ZnMnTa2O8 (C2)
functional: r2SCAN+U
volume: 10.9 Å³ per atom

BaCu2Ga2Al (Cmcm)
functional: DFT (r2SCAN)
mean Bader basin volume (Ba): 25.7 Å³
mean Bader basin volume (Cu): 16.5 Å³
mean Bader basin volume (Ga): 20.2 Å³
mean Bader basin volume (Al): 13.1 Å³

K4Np3S8 (R-3m)
functional: r2SCAN+rVV10 shifted to the HSE06 gap
refractive index at 589 nm (across c): 2.31
refractive index at 589 nm (along c): 2.06

Y6Mn2Ga (Immm)
functional: DFT (r2SCAN)
largest spin moment within a sphere: 3.63 μB